rhombohedral B2AsSb [R3m]
functional: revPBE
electron effective mass m*: 0.30 m_e

ZnCdC2O6 [R32], 2 + 2 superlattice
functional: GGA-PBE
electron effective mass m*: 0.71 m_e

monoclinic Zr2S3Te [C2]
functional: GGA-PBE
electron effective mass m*: 0.94 m_e

Sr2Ca2As2O [I4/mmm], 1 + 1 superlattice
functional: GGA-PBEsol
electron effective mass m*: 0.29 m_e

h-ScN
functional: revPBE
electron effective mass m*: 0.36 m_e

In2Al2SbAsP2 [Pmm2], 1 + 1 superlattice
functional: TPSS
electron effective mass m*: 0.13 m_e

tetragonal NaAgCl2 [P4/mmm], 1:1 superlattice
functional: r²SCAN
electron effective mass m*: 0.32 m_e

tetragonal Sc2AlInN4 [I-4m2], 1:1 superlattice
functional: GGA-PBEsol
electron effective mass m*: 0.45 m_e

rhombohedral Pb3CdSe2S2 [R-3m], 4:4 superlattice
functional: GGA-PBE
electron effective mass m*: 0.15 m_e

cubic SrZrO3 [Pm-3m]
functional: GGA-PBEsol
electron effective mass m*: 0.49 m_e

SrZnF4 [P4/mmm]
functional: GGA-PBEsol
electron effective mass m*: 0.48 m_e

monoclinic Pb3CdSe4 [C2/m]
functional: r²SCAN
remark: doubtful
electron effective mass m*: 0.23 m_e